First-principles data

When C$_{9}$H$_{12}$ClN$_{3}$O$_{4}$ (P-1, #2) is calculated with r2SCAN+rVV10, the valence-band separation E$_{v1}$ − E$_{v2}$ is 0.00 eV.
When Tl$_{3}$LiK$_{2}$Cl$_{6}$ (C2/m, #12) is calculated with r2SCAN+rVV10, the valence-band separation E$_{v1}$ − E$_{v2}$ is 0.08 eV.
We ran DFT (r2SCAN) on Li2Tl2SeS3 (C2) and found that its valence-band separation E$_{v1}$ − E$_{v2}$ is 0.04 eV.
When SnCs$_{2}$Br$_{2}$Cl$_{2}$ (I4/mmm, #139) is calculated with r2SCAN+rVV10, the valence-band separation E$_{v1}$ − E$_{v2}$ is 2.36 eV.
We ran DFT (r2SCAN) on Rb2WF8 (Imm2) and found that its valence-band separation E$_{v1}$ − E$_{v2}$ is 0.06 eV.
We ran r2SCAN+rVV10 on Sm$_{2}$LaRb$_{3}$S$_{6}$ (C2/m, #12) and found that its valence-band separation E$_{v1}$ − E$_{v2}$ is 0.00 eV.
We ran DFT (r2SCAN) on Nb$_{2}$Zr$_{6}$O$_{17}$ (C2, #5) and found that its valence-band separation E$_{v1}$ − E$_{v2}$ is 0.09 eV.
When WCaSr$_{2}$N$_{4}$ (Pmn2$_{1}$, #31) is calculated with DFT (r2SCAN), the valence-band separation E$_{v1}$ − E$_{v2}$ is 0.12 eV.
When RbCs$_{2}$Br$_{3}$ (P-3m1, #164) is calculated with r2SCAN+rVV10, the valence-band separation E$_{v1}$ − E$_{v2}$ is 0.00 eV.
We ran DFT (r2SCAN) on Ca$_{2}$SrSi$_{3}$O$_{9}$ (P-1, #2) and found that its valence-band separation E$_{v1}$ − E$_{v2}$ is 0.28 eV.
When Ca2Zr7O16 (R-3) is calculated with DFT (r2SCAN), the valence-band separation E$_{v1}$ − E$_{v2}$ is 0.18 eV.
When C$_{7}$H$_{13}$N$_{3}$O$_{5}$ (P2$_{1}$, #4) is calculated with r2SCAN+rVV10, the valence-band separation E$_{v1}$ − E$_{v2}$ is 0.00 eV.
We ran r2SCAN+rVV10 on ZnBiRbS$_{3}$ (P2$_{1}$/m, #11) and found that its valence-band separation E$_{v1}$ − E$_{v2}$ is 0.06 eV.
When C13H15NO (P-1) is calculated with r2SCAN+rVV10, the valence-band separation E$_{v1}$ − E$_{v2}$ is 0.01 eV.
We ran DFT (r2SCAN) on ZnAg$_{4}$F$_{6}$ (P4/mnc, #128) and found that its valence-band separation E$_{v1}$ − E$_{v2}$ is 0.00 eV.
We ran DFT (r2SCAN) on K$_{2}$TeClF$_{5}$ (P2$_{1}$/c, #14) and found that its valence-band separation E$_{v1}$ − E$_{v2}$ is 0.00 eV.